First-principles data

Within r2SCAN, VNa3S4 (P-421c) is found to have a net moment of 0.00 μB per atom.
Ba2CdO2Br2 (C2/m) was studied in r2SCAN+rVV10, where its net moment equals 0.00 μB per atom.
ZrNF (R-3m) was studied in r2SCAN+rVV10, where its net moment equals 0.00 μB per atom.
Mn12Bi2O25 (I4/m) was studied in r2SCAN+U (remark: the magnetic order is undecided), where its net moment equals 1.03 μB per atom.
Within r2SCAN+rVV10, B1 BiY is found to have a net moment of 0.00 μB per atom.
Within r2SCAN+rVV10, Cu3KTe2 (C2/m) is found to have a net moment of 0.00 μB per atom.
Cu2Tl2GeS4 (Ibam) was studied in HSE06+D3, where its net moment equals 0.00 μB per atom.
Within PBEsol, PdOsZr2As2 (P21/m) is found to have a net moment of 0.00 μB per atom.